First-principles data

Compound, Symmetry, System, observed, Method, Remark, Result
InNiCoHf, F-43m, "(110) face, 8.7 Å thin film", -, HSEsol, doubtful, work function 4.4 eV
H2Cd2O3, P-3m1, "sheet, 1 layer", -, HISS, -, calculated smallest direct gap 3.275 eV
Ti2Al4C5, R-3m, "neutral titanium-site vacancy (V_Ti), pure-element reservoirs, 33-atom supercell", -, SevenNet-l3i5 (machine-learned potential), -, formation energy 7.5 eV
Al2PdFe2B2, Cmmm, "(100) face, 4.3 Å thin film", -, PBEsol, -, net magnetic moment 0.4 μB per atom
ordered Mg0.2Cd0.8S, I-4m2, "(100) face, 4.1 Å thin film", -, PBEsol, -, ionization potential 6.0 eV
TcKCl3, Cc, "neutral native technetium interstitial (Tc_i), pure-element reservoirs, 40-atom supercell", -, r²SCAN, -, formation energy 3.1 eV
AlMnSi, I4mm, -, -, optPBE-vdW, doubtful, mean electron effective mass 1.04 electron masses
Ba2HfNbO6, Fm-3m, -, -, r²SCAN, -, Poisson's ratio (Hill average) 0.268; longitudinal speed of sound in a polycrystal 6.427 km/s; transverse speed of sound in a polycrystal 3.619 km/s; elastic Debye temperature 496.2 K
ordered In0.6Al0.4Sb, Cm, -, -, r2SCAN50+SOC, -, calculated widest gap near the Fermi level 2.801 eV; calculated gap between filled and empty levels 2.801 eV
SrLa2, -, "(110) film, about 8 Å thick", -, WC, -, calculated band gap 0.0 eV
Si5CGe4, P1, "substitutional phosphorus impurity at the germanium site (P_Ge) (site 4 of 4), on 1 of 12 sublattice sites", -, rMS-RPBEl, doubtful: it includes the strain energy of another functional's geometry, substitution energy -0.1 eV
SnAg2Te3, Fdd2, "substitutional iodine impurity at the tellurium site (I_Te) (site 1 of 3), on 1 of 12 sublattice sites", -, PBEsol, -, substitution energy 0.1 eV
GaFeGe, Fddd, "(010) face, 6.4 Å thin film", -, PET-OMat-S (machine-learned potential), -, surface energy 1.1 J/m²
Co3Ni, Pmmn, -, -, MEAM (force field), -, lowest optical phonon at the zone centre (negative if imaginary) 156.4 cm⁻¹
ZnAg2GeTe4, I-42m, -, -, r2SCAN+SOC, -, density of states within about 0.4 eV of the Fermi level 0.137 states/eV per atom
In2Ba4O, P2_1/m, "substitutional nitrogen impurity at the oxygen site (N_O), on 1 of 4 sublattice sites", -, HSE12, -, density of states within about 0.4 eV of the Fermi level 0.533 states/eV per atom
La6GeSe5, C2/m, "(010) face, 6.4 Å thin film", -, r²SCAN, doubtful, work function 2.3 eV
Sn3In3Au4, P3m1, "substitutional platinum impurity at the gold site (Pt_Au) (site 4 of 4), 25% Pt substitution", -, revTPSS, -, density of states within about 0.4 eV of the Fermi level 0.349 states/eV per atom
SrSiO3 (strontium metasilicate), Pm-3m, "substitutional copper impurity at the silicon site (Cu_Si), on 1 of 8 sublattice sites", -, mTASK, "doubtful: the moment doesn't fit the electron count, so bands are partly filled on this k-mesh", calculated widest gap near the Fermi level 5.317 eV; calculated gap between filled and empty levels 0.000 eV
Mn3Ta2Hf, -, "(110) surface slab, ~9 Å thick", -, HSE06, doubtful, work function 4.6 eV
black orthorhombic cesium lead iodide, -, "(010) face, 9.5 Å thin film", -, HSE12, doubtful: it includes the strain energy of another functional's geometry, surface energy 0.1 J/m²
In4PtIrSc2, Amm2, -, -, PBEsol, -, density of states within about 0.4 eV of the Fermi level 0.454 states/eV per atom
Zn2RhY3, P4/mmm, "neutral yttrium-site vacancy (V_Y) (14-fold site), pure-element reservoirs, 24-atom supercell", -, PBEsol, -, formation energy 2.2 eV
Pt2Ca, P6_3/mmc, -, -, r²SCAN, -, density of states within about 0.4 eV of the Fermi level 0.514 states/eV per atom
Ac3O4I, P4/mmm, -, -, HLE16, -, calculated widest gap near the Fermi level 4.415 eV; calculated gap between filled and empty levels 4.415 eV
IrCdRbCl6, P312, "neutral fluorine interstitial defect (F_i), cell size N_atoms = 27", -, r2SCAN+D3(BJ), -, calculated widest gap near the Fermi level 2.277 eV; calculated gap between filled and empty levels 0.000 eV
ZnO (zinc oxide), P3m1, "substitutional aluminum impurity at the zinc site (Al_Zn) (site 4 of 5), on 1 of 15 sublattice sites", "undoped ZnO (hexagonal): band gap = 3.3 eV (4 K, direct)", SG4, -, calculated widest gap near the Fermi level 0.365 eV; calculated gap between filled and empty levels 0.000 eV
Ag7Au3, C2/m, -, -, r²SCAN, -, density of states within about 0.2 eV of the Fermi level 0.264 states/eV per atom
Zn3NiRh2, P4/mmm, -, -, mTASK, -, calculated band gap 0.0 eV
PbInRu, Imma, -, -, PBEsol, -, bulk modulus 100 GPa
AlB2P2As, P2_1, "neutral arsenic-on-phosphorus antisite defect (As_P) (next to 4 B), pure-element reservoirs, 48-atom supercell", -, MACE-MPA-0 (machine-learned potential), -, formation energy 0.4 eV
ZnSnSb2, I-42d, "Pb substituting for Zn, 1 in 10", -, r²SCAN, -, lattice constant a 6.368 Å; lattice constant c 12.80 Å; mean distance from the doped site to its 4 nearest neighbours 2.988 Å; change in volume per atom 2.939 %